Calculated properties

## YCu₄Al₂ (I4/mmm, tetragonal), (101) face, 7.9-Å-thick slab
r²SCAN results
E_vac − E_F: 4.80 eV

## YGaGe (P3m1), (11-20) surface, 10.3 Å film
HSE results
remark: doubtful: the cell's symmetry or starting geometry may have kept it from a lower structure
E_vac − E_F: 4.10 eV

## CsInBr3 (P-1), (110) surface, 8.4 Å film
r²SCAN results
E_vac − E_F: 4.86 eV

## YbPdZn, (001) film, about 8 Å thick
TM results
E_vac − E_F: 2.82 eV

## BaPdSn (P2₁3, cubic), (001) face, 10.6-Å-thick slab
HSE results
E_vac − E_F: 3.23 eV

## Zr₃NbC₂N₂ (R3̄m, rhombohedral), (112̄0) face, 4.8-Å-thick slab
r²SCAN results
E_vac − E_F: 3.06 eV

## HfTaCN (R3̄m, rhombohedral), (112̄0) face, 4.8-Å-thick slab
GGA-PBEsol results
E_vac − E_F: 3.91 eV

## dihafnium silicide (P6̄2m, hexagonal), (101̄0) face, 6.3-Å-thick slab
r²SCAN+SOC results
E_vac − E_F: 3.98 eV

## Ba₂AuSe (Cmcm, orthorhombic), (001) face, 11.8-Å-thick slab
r²SCAN results
E_vac − E_F: 2.17 eV

## CoAg2Cu3 (P-3m1), (10-10) surface, 9.2 Å film
r²SCAN results
E_vac − E_F: 4.34 eV

## LaAu3Al3, (100) film, about 9 Å thick (on the ordered crystal's own axes), with Tl for the outermost Al
HSE results
E_vac − E_F: 4.02 eV

## YNbSi (I4/mmm), (100) surface, 7.9 Å film
optPBE-vdW results
E_vac − E_F: 3.72 eV

## TiNi₂Cu (Pmmn, orthorhombic), (100) face, 6.3-Å-thick slab
r²SCAN results
E_vac − E_F: 4.61 eV

## LaPtAs (P6̄m2, hexagonal), (112̄0) face, 10.8-Å-thick slab
GGA-PBEsol results
E_vac − E_F: 3.75 eV

## metallic lithium, slab model of the (0001) surface, approximately 15 Å thick, with Mn on the outermost Li sites
LDA results
remark: doubtful
E_vac − E_F: 3.92 eV

## YAuCuIn, slab model of the (110) surface, approximately 10 Å thick, with Pt on the outermost Au sites
r²SCAN results
E_vac − E_F: 3.71 eV

## Pt₂CuIn₄ (R3̄m, rhombohedral), (101̄1) face, 11.0-Å-thick slab
r²SCAN results
E_vac − E_F: 4.02 eV

## Ag4Al3, (100) film, about 11 Å thick ({211} on the underlying cubic axes), with Cu for the outermost Ag
HSE12s results
E_vac − E_F: 4.38 eV

## MoIr₅Al₄ (P4/mmm, tetragonal), (101) face, 11.4-Å-thick slab
GGA-PBEsol results
E_vac − E_F: 4.13 eV

## Fe5Co6Si (Immm), (001) surface, 5.9 Å film
PBEsol+SOC results
E_vac − E_F: 5.03 eV

## Mg₃Pd, slab model of the (112̄0) surface, ~12 Å thick
rev-vdW-DF2 results
E_vac − E_F: 3.99 eV

## NiAu₂Zn₂, slab model of the (001) surface, roughly 11 angstroms thick, using the ordered phase's crystallographic axes
MS-B86bl results
E_vac − E_F: 4.31 eV

## Sc₄Ir₂Pt (R3̄m, rhombohedral), (101̄1) face, 11.5-Å-thick slab
GGA-PBEsol results
E_vac − E_F: 3.04 eV

## HfPdAgAl (F4̄3m, cubic), (110) face, 9.1-Å-thick slab
GGA-PBEsol results
E_vac − E_F: 4.21 eV